Simulation summary

Calculations on the recoil ejection of SiF from the surface of F-Si(100)(2×1) with one Si-F bond on each dimer atom (kick 25° from the outward normal at a random open azimuth to the group SiF as a whole, which has 3 Si-Si bonds to the surface and whose Si lies 1.51 Å below the highest atom, 1.18 nm² cell at 0 K) with r2SCAN molecular dynamics (remark: this method missed its lab check on differences between elements' cohesive energies; the threshold for a recoil of one of its atoms alone could be quite different) yield a threshold recoil energy of 8.62 eV and a ratio of the threshold recoil energy to the frozen-atom removal energy of 1.38.